First-principles data

tetragonal Ba₂HfS₂Te₂ in I4/mmm / PET-OMat-S (machine-learned potential) / K_0: 43 GPa
Sr2MnO2F2 in I4/mmm / MACE-MPA-0 (machine-learned potential) (remark: not the ground state; doubtful: it relaxed to a cell whose proportions differ from the given one's by over 8%) / K_0: 70 GPa
BaCdCu2P2 in P-3m1 / PET-OMat-S (machine-learned potential) / K_0: 69 GPa
NbWSSe3 in P3m1 / HSE06+D3(BJ) / K_0: 67 GPa
monoclinic yttrium lutetium boride (YLu₃B₄) in Cm / DFT (PBEsol) / K_0: 77 GPa
rhombohedral rubidium bismuth fluoride (Rb₃BiF₆) in R3 / DFT (PBEsol) / K_0: 24 GPa
tetragonal ordered Cs₀.₅K₀.₅CdCl₂Br in I4/mmm / DFT (PBEsol) / K_0: 33 GPa
cubic LaCu₄In intermetallic in F-43m / SevenNet-0 (machine-learned potential) / K_0: 98 GPa
tetragonal MgZr₃Ti₂ intermetallic in P4/mmm / PET-OMat-S (machine-learned potential) / K_0: 71 GPa
monoclinic YCs₂BiSeS₃ in Pm / PET-OMAD-S (machine-learned potential) / K_0: 39 GPa
orthorhombic TiSnS₂Se₂ in Imm2 / DFT (PBEsol) / K_0: 36 GPa
Ti2ZrS4Se2 in P3m1 / rVV10 / K_0: 39 GPa
TiV2CN2 in P3m1 / DFT (PBEsol) / K_0: 305 GPa
Sc2NiAl in P4/mmm / HSE06 hybrid DFT / K_0: 92 GPa
orthorhombic scandium zinc aluminum oxide (ScZnAlO₄) in Imma / DFT (PBEsol) / K_0: 175 GPa
tetragonal TiNbRu₆ intermetallic in P4/mmm / DFT (PBEsol) / K_0: 286 GPa